Calculated properties

When L21 Fe2MnSi (uniaxial strain ∥ [001]: -1.5%) is calculated with r2SCAN meta-GGA, the calculated band gap is 0.0 eV.

When Ti4RhAg in P4/mmm is calculated with WC, the formation energy is -0.4 eV per atom.

We ran MACE-MPA-0 (machine-learned potential) on ZnAu2Sb in R3m and found that its bulk modulus is 76 GPa.

When Cu2AgPt in I4/mmm is calculated with DFT (PBEsol), the volume is 14 Å³ per atom.

We ran r2SCAN+rVV10 on WGeSi in Fdd2 and found that its calculated band gap is 0.0 eV.

When W2Si in I4/mcm is calculated with HSE06 hybrid DFT (remark: without LO-TO splitting), the highest zone-center phonon frequency is 498 cm⁻¹.

We ran r2SCAN meta-GGA on InCuPt2 in Fm-3m and found that its volume is 16 Å³ per atom.

When Cu3ZrS4 in I-42m is calculated with PET-MAD-S 1.6 (machine-learned potential), the volume is 19 Å³ per atom.

We ran HSE06 hybrid DFT on Au3RbS2 in P-3m1 (fixed RbAu3Se2 cell) and found that its mean distance to the nearest neighbour is 2.582 Å.

When Cd2Pb2BiAs3 in C2 is calculated with DFT (PBEsol), the volume is 31 Å³ per atom.

We ran r2SCAN meta-GGA on GaNbCl6 in R-3 and found that its volume is 28 Å³ per atom.

We ran DFT (PBEsol) on Ag3Y2 in I4/mmm and found that its resistivity at 300 K is 25 μΩ cm.